Q: What does optB88-vdW//rev-vdW-DF2 give for the reaction CH3C(CH)O* → CH2C(CH)O* + H* on Al/Ru-terminated RuAl(110) (remark: the same calculation in rev-vdW-DF2 missed its lab check)?
A: The forward barrier E_a,fwd, referenced to the adsorbed reactant is 0.75 eV.

Q: What does RPBE//rev-vdW-DF2 give for the reaction Al(CH3CH(CH2)CH3)* → Al* + CH3CH(CH2)CH3* on Al/Cu-terminated η2-CuAl(001) (axes b < c < a) (remark: the barrier may be too low, as DFT didn't follow the whole path)?
A: The forward barrier E_a,fwd, referenced to the adsorbed reactant is 0.62 eV.

Task: estimate the optB88-vdW//rev-vdW-DF2 result for the reaction N(CH3)3* → CH3N(CH2)CH3* + H* on Al-terminated Ni2Al3(10-11) (remark: the same calculation in rev-vdW-DF2 missed its lab check).
Answer: forward barrier E_a,fwd, referenced to the adsorbed reactant 1.25 eV and transition-state energy referenced to the vapour-phase reactant 0.10 eV

Task: estimate the r2SCAN+rVV10//rev-vdW-DF2 result for the reaction MoO(acac)2(OH)* → MoO(acac)2* + OH* on Mo(111) (acac: acetylacetonate) (remark: the same calculation in rev-vdW-DF2 missed its lab check; close to its periodic image, so may depend on the cell's size).
Answer: forward barrier E_a,fwd, referenced to the adsorbed reactant 0.43 eV

Task: estimate the r2SCAN+rVV10//rev-vdW-DF2 result for the reaction BH2OC(CH3)(CHC(CH3)(O))* → acac* + BH2* on Ru(0001) (acac: acetylacetonate) (remark: the same calculation in rev-vdW-DF2 missed its lab check; a lower, chelated state may have been missed).
Answer: forward barrier E_a,fwd, referenced to the adsorbed reactant 1.10 eV

Q: What does r2SCAN+rVV10//rev-vdW-DF2 give for the reaction Ta(NH3)Cp(CO)4* → Ta(NH3)Cp(CO)3* + CO* on N-terminated ε-TaN(10-11) (remark: the same calculation in rev-vdW-DF2 missed its lab check)?
A: The forward barrier E_a,fwd, referenced to the adsorbed reactant is 0.16 eV.

Task: estimate the RPBE//rev-vdW-DF2 result for the reaction Al(MeCp)I2* → AlI2* + (MeCp)* on Al-terminated D023-ZrAl3(110).
Answer: forward barrier E_a,fwd, referenced to the adsorbed reactant 0.20 eV and transition-state energy referenced to the vapour-phase reactant -0.80 eV

Task: estimate the r2SCAN+rVV10//rev-vdW-DF2 result for the reaction CH3OH* → CH3* + OH* on Rh(111) precovered with 1.3 hfac per nm² (1.57 nm² cell, hfac: hexafluoroacetylacetonate) (remark: the same calculation in rev-vdW-DF2 missed its lab check on clean surfaces' barriers; the barrier may be too high, as the path starts above the reactants' lowest state; the slab's lower magnetic state isn't used).
Answer: forward barrier E_a,fwd, referenced to the adsorbed reactant 2.26 eV, reverse activation energy relative to the separately adsorbed products 2.41 eV and transition-state energy referenced to the vapour-phase reactant 0.92 eV

Q: What does r2SCAN+rVV10//rev-vdW-DF2 give for the reaction Al(iPr-amd)(C2H5)2* → Al(C2H5)2* + iPr-amd* on Al/Cu-terminated θ-CuAl2(101) (iPr-amd: N,N'-diisopropylacetamidinate) (remark: the same calculation in rev-vdW-DF2 missed its lab check)?
A: The forward barrier E_a,fwd, referenced to the adsorbed reactant is 0.07 eV and the transition-state energy referenced to the vapour-phase reactant is -1.11 eV.

Q: What does optB88-vdW//rev-vdW-DF2 give for the dissociation of SiH2N(CH3)2* into SiHN(CH3)2* and H* on the Si-terminated HfSi(210) surface (lattice parameters b < c < a) (remark: the same calculation in rev-vdW-DF2 missed its lab check)?
A: The forward barrier E_a,fwd, referenced to the adsorbed reactant is 0.32 eV.

Task: estimate the r2SCAN+rVV10//rev-vdW-DF2 result for the reaction Ni(CH2CHCH2)(Cp)* → Ni(CH2CCH2)(Cp)* + H* on Si-terminated NiSi2(111) precovered with 15.6 Ni per nm² (lateral cell area: 1.15 nm²) (remark: the same calculation in rev-vdW-DF2 missed its lab check on clean surfaces' barriers).
Answer: forward barrier E_a,fwd, referenced to the adsorbed reactant 1.14 eV and transition-state energy referenced to the vapour-phase reactant -1.68 eV

Task: estimate the optB88-vdW//rev-vdW-DF2 result for the fragmentation of adsorbed CH2C(CH2)NCHCHN into CH2C(CH2)N and CHCHN adspecies on Al-terminated NiAl(100) (remark: the same calculation in rev-vdW-DF2 missed its lab check).
Answer: forward barrier E_a,fwd, referenced to the adsorbed reactant 1.15 eV

Task: estimate the rev-vdW-DF2 result for the reaction Co(CH2CHCH2)(CO)3* → Co(CH2CHCH2)(CO)2* + CO* on Si-terminated CoSi2(111) precovered with 6.1 Co per nm² (1.49 nm² cell) (remark: this method missed its lab check on clean surfaces' barriers; a bond is so stretched that an adsorbate may be little more than its pieces; the barrier may be far too high, as the path may not begin at the reactant's lowest pose).
Answer: forward barrier E_a,fwd, referenced to the adsorbed reactant 0.52 eV

Q: What does rev-vdW-DF2 give for the reaction HfHCpCl* → HfCpCl* + H* on Hf/N-terminated HfN(100) (remark: this method missed its lab check)?
A: The forward barrier E_a,fwd, referenced to the adsorbed reactant is 1.00 eV.

Q: What does rev-vdW-DF2 give for the reaction Pt(CH3)2(cod)* → Pt(CH2)(CH3)(cod)* + H* on Pt(111) (cod: 1,5-cyclooctadiene) (remark: this method missed its lab check; it probably has a faster way to split)?
A: The forward barrier E_a,fwd, referenced to the adsorbed reactant is 0.77 eV and the transition-state energy referenced to the vapour-phase reactant is -1.33 eV.

Task: estimate the rev-vdW-DF2 result for SiH2I2* → SiH2I* + I* on Cl-precovered, Si-terminated NbSi2(10-12) (9.1 Cl/nm²) (lateral cell area: 1.53 nm²) (remark: this method missed its lab check on clean surfaces' barriers; the surface itself rearranges; the layer rearranges into a lower form than its reference; it may split as it lands; the layer has a lower arrangement that the search missed; counts from the reactant's rearranged layer; the top may be too high, as its layer is in a higher form than the reactant's; the search may have missed a lower arrangement of the layer; may include a further rebuilding of the surface).
Answer: forward barrier E_a,fwd, referenced to the adsorbed reactant 2.71 eV

Q: What does r2SCAN+rVV10//rev-vdW-DF2 give for the elementary step SiHCl3* → SiHCl2* + Cl* on the F-precovered (5.1 per nm²) Si-terminated PtSi(011) surface, axes b < a < c (lateral cell area: 1.58 nm²) (remark: the same calculation in rev-vdW-DF2 missed its lab check on clean surfaces' barriers)?
A: The forward barrier E_a,fwd, referenced to the adsorbed reactant is 1.80 eV and the transition-state energy referenced to the vapour-phase reactant is 1.37 eV.

Q: What does rev-vdW-DF2 give for the reaction Ta(CH3)3Cl2* → Ta(CH3)2Cl2* + CH3* on Si-terminated TaSi2(10-12) precovered with 17.7 Ta per nm² (1.53 nm² cell) (remark: this method missed its lab check on clean surfaces' barriers; the surface itself rearranges; it may split as it lands; the layer has a lower arrangement that the search missed; the saddle is mainly another motion than the bond's breaking)?
A: The forward barrier E_a,fwd, referenced to the adsorbed reactant is 0.42 eV.

Task: estimate the RPBE//rev-vdW-DF2 result for the dissociation of adsorbed Si2Cl6 into adsorbed SiCl2SiCl3 and Cl on Mo/Si-terminated tetragonal MoSi2(110) (remark: the barrier may be too low, as DFT didn't follow the whole path; it probably has a faster way to split).
Answer: forward barrier E_a,fwd, referenced to the adsorbed reactant 0.06 eV and transition-state energy referenced to the vapour-phase reactant -0.01 eV

Q: What does r2SCAN+rVV10//rev-vdW-DF2 give for CHCHCCHCH* → CHCHCCHC* + H* on Ir(100) (remark: the same calculation in rev-vdW-DF2 missed its lab check)?
A: The forward barrier E_a,fwd, referenced to the adsorbed reactant is 1.21 eV.

Q: What does optB88-vdW//rev-vdW-DF2 give for the reaction SiH4* → SiH3* + H* on Co/Si-terminated CoSi(100) precovered with 3.4 CO per nm² (1.17 nm² cell) (remark: the same calculation in rev-vdW-DF2 missed its lab check on clean surfaces' barriers; it may split as it lands)?
A: The forward barrier E_a,fwd, referenced to the adsorbed reactant is 0.25 eV.

Q: What does RPBE//rev-vdW-DF2 give for TiF4(ads) → TiF3(ads) + F(ads) on Al-terminated Al3Ti(110), CH3CH(CH2)CH3-precovered at 3.6 nm⁻² (lateral cell area: 1.4 nm²) (remark: the saddle has no imaginary mode on a rigid slab; the layer rearranges into a higher form than its reference, and a lower one may exist; the reactant is unbound in this method, so this means little)?
A: The forward barrier E_a,fwd, referenced to the adsorbed reactant is 0.98 eV.

Q: What does rev-vdW-DF2 give for Si2Cl6* dissociation to SiCl2SiCl3* + Cl* over I-precovered (5.1 nm⁻²), Si-terminated C54-TiSi2(111) (lateral cell area: 1.36 nm²) (remark: this method missed its lab check on clean surfaces' barriers; the layer rearranges into a higher form than its reference, and a lower one may exist; only an estimate, as no saddle converged)?
A: The forward barrier E_a,fwd, referenced to the adsorbed reactant is 2.34 eV and the transition-state energy referenced to the vapour-phase reactant is 1.85 eV.

Q: What does RPBE//rev-vdW-DF2 give for the reaction CH2CCH* → CHCCH* + H* on N/Ti-terminated TiN(100)?
A: The forward barrier E_a,fwd, referenced to the adsorbed reactant is 2.01 eV.